- orthorhombic PtRhGe₂ (Pmn2₁, #31): r2SCAN perceptual lightness L* 77, redness (a*) -2, CIE b* -1, chroma C* 2
- Ba3AsBr2 (Immm): r²SCAN+rVV10 perceptual lightness L* 47, redness (a*) -6, CIE b* -5, chroma C* 8
- orthorhombic IrRu₂W (Amm2, #38): r2SCAN perceptual lightness L* 83, redness (a*) 0.00, CIE b* -1, chroma C* 1
- tetragonal Pd₂ZrCa (P4/mmm, #123): r2SCAN perceptual lightness L* 76, redness (a*) 1, CIE b* 8, chroma C* 8